Calculated properties

With DFT (PBEsol), we obtain for AsB3Sb2 [Cm] a mean first-shell distance at the B site of 2.651 Å.